DFT results

| Crystal | System | Theory | Remark | Net spin on the atom (in its Voronoi cell) [electrons] |
|---|---|---|---|---|
| silicon (Si) | substitutional Cu, charge 0, spin 1/2, about Cs symmetry, nucleus: Si with 4 Si at 2.36 to 2.37 Å, 4.46 Å from the atom with the most spin, mean of 2 alike | r2SCAN on HSE06 geometries | not the lowest state that a search found; not HSE06's ground state; may be spin-contaminated; sensitive to the k-mesh | 0.026 |